First-principles data

Formula	System	Functional	Remark	Gibbs adsorption energy within the harmonic approximation at 200 °C and 10 Pa [eV]	Gibbs adsorption energy within the harmonic approximation at 300 °C and 10 Pa [eV]	Gibbs adsorption energy within the harmonic approximation at 400 °C and 10 Pa [eV]
adsorbed cyclo-CH(SiI$_3$)CHCHCHCH on hexagonal MoSi$_2$(10-11) with Si termination	-	optB88-vdW//rev-vdW-DF2	the same calculation in rev-vdW-DF2 missed its lab check on binding energies	-0.12	0.20	0.52
SiCl$_3$N(CH$_3$)$_2$ adsorbed on the TiSi$_2$ (131) facet terminated by silicon and titanium (C54 structure, a axis shortest, c axis longest)	-	r²SCAN+rVV10//rev-vdW-DF2	the same calculation in rev-vdW-DF2 missed its lab check on binding energies	0.18	0.47	0.76
SiH$_3$Br on the Si-terminated (110) surface of Mo$_5$Si$_3$	-	RPBE//rev-vdW-DF2	the same calculation in rev-vdW-DF2 missed its lab check on binding energies	0.67	0.92	1.17
CF2O adsorbed on Cu(111)	-	rev-vdW-DF2	this method missed its lab check on binding energies	0.90	1.11	1.31
(CH3)2NNH2 adsorbed on Mo(110)	-	r²SCAN+rVV10//rev-vdW-DF2	the same calculation in rev-vdW-DF2 missed its lab check on binding energies	-0.59	-0.31	-0.04
Al(CH$_3$)$_2$F/W(110) adsorption system	-	rev-vdW-DF2	this method missed its lab check on binding energies; a bond is so stretched that an adsorbate may be little more than its pieces; some starts fell apart, so it may be short-lived	-0.57	-0.27	0.02
SiF$_2$I$_2$(ads) on NiSi(111) with Ni/Si termination	-	r²SCAN+rVV10//rev-vdW-DF2	the same calculation in rev-vdW-DF2 missed its lab check on binding energies	0.69	0.95	1.21
PhEt adsorbed on Ru(10-15)	PhEt: ethylbenzene	optB88-vdW//rev-vdW-DF2	the same calculation in rev-vdW-DF2 missed its lab check on binding energies	-1.19	-0.91	-0.62
single-atom Zn adsorbate on the Ni(111) facet	-	RPBE//rev-vdW-DF2	the same calculation in rev-vdW-DF2 missed its lab check on binding energies	-0.11	0.09	0.29
SiF4 adsorbed on Ni-terminated δ-Ni2Si(100) (axes b < a < c)	-	r²SCAN+rVV10//rev-vdW-DF2	the same calculation in rev-vdW-DF2 missed its lab check on binding energies	0.68	0.89	1.10
AlCp adsorbed on Al-terminated Al3Ta(110)	-	r²SCAN+rVV10//rev-vdW-DF2	the same calculation in rev-vdW-DF2 missed its lab check on binding energies	-0.43	-0.18	0.06
Al(MeCp)(CH3)2 adsorbed on Al/Sc-terminated Al3Sc(111)	-	r²SCAN+rVV10//rev-vdW-DF2	the same calculation in rev-vdW-DF2 missed its lab check on binding energies; some starts fell apart, so it may be short-lived	-0.10	0.20	0.50
cyclo[CH$_2$CH$_2$CH$_2$CHCH] in the adsorbed state on the (210) facet of HfSi terminated by silicon (Miller indices for b < c < a)	-	r²SCAN+rVV10//rev-vdW-DF2	the same calculation in rev-vdW-DF2 missed its lab check on binding energies	0.25	0.50	0.75
AlH(CH3)Cl adsorbed on Al-terminated RuAl(100)	-	rev-vdW-DF2	this method missed its lab check on binding energies	-0.87	-0.59	-0.32
Ir(CH$_2$CHCH$_2$)$_3$(ads) on IrAl(110) with Al/Ir termination	-	optB88-vdW//rev-vdW-DF2	the same calculation in rev-vdW-DF2 missed its lab check on binding energies	0.64	0.93	1.22
CpH adsorbed on Si-terminated IrSi(011) (axes b < a < c)	-	rev-vdW-DF2	this method missed its lab check on binding energies	-0.44	-0.15	0.14
CpH adsorbed on Si-terminated MnP-type RhSi(011) (axes b < a < c)	-	optB88-vdW//rev-vdW-DF2	the same calculation in rev-vdW-DF2 missed its lab check on binding energies	-0.32	-0.03	0.25
Al(CH$_3$CH(CH$_2$)CH$_3$)2(Me-amd) on Al/Co-terminated CoAl(110)	Me-amd: N,N'-dimethylacetamidinate	r²SCAN+rVV10//rev-vdW-DF2	the same calculation in rev-vdW-DF2 missed its lab check on binding energies; the program warned about an electronic state; the slab's lower magnetic state isn't used	-0.72	-0.36	0.00
AlH3 adsorbed on Rh(111)	-	rev-vdW-DF2	this method missed its lab check on binding energies	-2.56	-2.33	-2.10
HfBr$_3$(ads) on HfN(100) with Hf/N termination	-	rev-vdW-DF2	this method missed its lab check on binding energies	-2.77	-2.48	-2.19
WOF3 adsorbed on Si-terminated tetragonal WSi2(112)	-	optB88-vdW//rev-vdW-DF2	the same calculation in rev-vdW-DF2 missed its lab check on binding energies; some starts fell apart, so it may be short-lived	-1.86	-1.56	-1.26
CH3OH adsorbed on Ir(111)	-	rev-vdW-DF2	this method missed its lab check on binding energies	0.51	0.75	0.98
CH3CCH adsorbed on Si-terminated TaSi2(10-12)	-	r²SCAN+rVV10//rev-vdW-DF2	the same calculation in rev-vdW-DF2 missed its lab check on binding energies	-1.35	-1.08	-0.81
CH2CCHC(CH2)OH adsorbed on Si-terminated PtSi(011) (axes b < a < c)	-	r²SCAN+rVV10//rev-vdW-DF2	the same calculation in rev-vdW-DF2 missed its lab check on binding energies	-2.00	-1.70	-1.41